DD-r²SCAN gives interstitial W in monoclinic hafnium oxide (total spin moment of 1 μB in the +3 charge state and 0 μB in the +2 charge state) (remark: the host also self-traps holes; such values missed their lab check) a vertical emission energy for radiative hole capture at charge state +2 of 2.78 eV and a vertical photoionisation energy for hole release from charge state +3 of 4.56 eV.